r²SCAN run on Cd2Hg4S3Se3 (P3m1), +1.2% biaxial strain in the (0001) plane finished: energy relative to the unstrained cell = 2.027 meV/atom, mean in-plane stress, positive in tension = 1.039 GPa
PET-OMat-S (machine-learned potential) run on Hf3NbC2Si2 (P3m1), +4.5% uniaxial strain along [1-100] finished: energy relative to the unstrained cell = 18.83 meV/atom, uniaxial stress, positive in tension = 8.567 GPa
bond-order (force field) run on hexagonal zinc telluride (No. 186), -2.4% isotropic strain within the (10-10) plane finished: energy relative to the unstrained cell = 9.342 meV/atom, mean in-plane stress, positive in tension = -2.295 GPa
PET-OMAD-S (machine-learned potential) run on TaVSi₂As₂ (No. 99), +2.4% isotropic strain within the (110) plane finished: energy relative to the unstrained cell = 19.24 meV/atom, mean in-plane stress, positive in tension = 8.108 GPa
MACE-MPA-0 (machine-learned potential) run on Pb₃Mg₂Se₅ (No. 166), -1% isotropic strain within the (11-20) plane finished: energy relative to the unstrained cell = 1.397 meV/atom, mean in-plane stress, positive in tension = -0.864 GPa
MACE-MPA-0 (machine-learned potential) run on Cu2ZnGeSTe3 (Cm), +1.2% biaxial strain in the (001) plane finished: energy relative to the unstrained cell = 1.273 meV/atom, mean in-plane stress, positive in tension = 0.650 GPa
PET-OMAD-S+D3(BJ) (machine-learned potential) run on HfZrPt₂AlBi (No. 82), +2% strain along [001], no Poisson relaxation finished: energy relative to the unstrained cell = 5.375 meV/atom, uniaxial stress, positive in tension = 4.181 GPa
PET-OMat-S (machine-learned potential) run on La₈P₃NS₃ (No. 166), +2% isotropic strain within the (10-10) plane finished: energy relative to the unstrained cell = 8.720 meV/atom, mean in-plane stress, positive in tension = 2.321 GPa
rigid-ion Morse (force field) run on cubic strontium titanium trioxide (No. 221), -2.4% isotropic strain within the (111) plane finished: energy relative to the unstrained cell = 17.49 meV/atom, mean in-plane stress, positive in tension = -10.09 GPa
GGA-PBEsol run on CsInBiH (No. 156), +2% isotropic strain within the (0001) plane finished: energy relative to the unstrained cell = 3.981 meV/atom, mean in-plane stress, positive in tension = 1.046 GPa
r²SCAN run on alpha-dimagnesium tricarbide, +2% equibiaxial strain in (001), other strain components zero finished: energy relative to the unstrained cell = 7.612 meV/atom, mean in-plane stress, positive in tension = 4.811 GPa
LAK run on scandium orthotantalate (ScTaO₄) (No. 4), shear strain of +4.5% between the [100] and [010] directions finished: energy relative to the unstrained cell = 9.326 meV/atom, shear stress = 5.916 GPa
PET-OMat-S (machine-learned potential) run on TaRuCo₂ (No. 139), +1.6% isotropic strain within the (001) plane finished: energy relative to the unstrained cell = 7.744 meV/atom, mean in-plane stress, positive in tension = 5.708 GPa
r²SCAN run on RbKSrCr₂O₈ (No. 160), +4.5% equibiaxial strain in (0001), other strain components zero finished: energy relative to the unstrained cell = 16.72 meV/atom, mean in-plane stress, positive in tension = 3.429 GPa
rev-vdW-DF2 run on hexagonal boron nitride, -3% isotropic strain within the (0001) plane finished: energy relative to the unstrained cell = 59.23 meV/atom, mean in-plane stress, positive in tension = -37.80 GPa
SevenNet-l3i5 (machine-learned potential) run on Ni₃Sn₄ (No. 12), uniaxial [100] strain of -3.6% finished: energy relative to the unstrained cell = 5.892 meV/atom, uniaxial stress, positive in tension = -2.889 GPa
PET-OMat-S (machine-learned potential) run on Hf₃ZrPd₄Ge₄ (No. 6), -1% isotropic strain within the (001) plane finished: energy relative to the unstrained cell = 2.869 meV/atom, mean in-plane stress, positive in tension = -2.738 GPa
LDA run on Ba₂ScTaO₆ (No. 123), uniaxial [001] strain of -1.5% finished: energy relative to the unstrained cell = 2.854 meV/atom, uniaxial stress, positive in tension = -4.316 GPa
r²SCAN run on Mg₂Cd₃ZnO₆ (No. 10), uniaxial [010] strain of -1.5% finished: energy relative to the unstrained cell = 1.603 meV/atom, uniaxial stress, positive in tension = -2.754 GPa
r²SCAN run on HfCoGa₂ (No. 63), +2% isotropic strain within the (100) plane (remark: doubtful) finished: energy relative to the unstrained cell = 7.839 meV/atom
MACE-MPA-0 (machine-learned potential) run on ZrPtSi (No. 62), uniaxial [100] strain of +1.2% finished: energy relative to the unstrained cell = 1.426 meV/atom, uniaxial stress, positive in tension = 2.291 GPa
PET-OMat-S (machine-learned potential) run on V₂Cr₃ (No. 139), -3% isotropic strain within the (001) plane finished: energy relative to the unstrained cell = 30.77 meV/atom, mean in-plane stress, positive in tension = -14.21 GPa
r²SCAN run on K₂CeAg₂S₄ (No. 12), uniaxial [001] strain of -3% finished: energy relative to the unstrained cell = 3.659 meV/atom, uniaxial stress, positive in tension = -1.506 GPa
GGA-PBEsol run on 2H-copper(I) gallium oxide, uniaxial [0001] strain of -1% finished: energy relative to the unstrained cell = 1.518 meV/atom, uniaxial stress, positive in tension = -4.300 GPa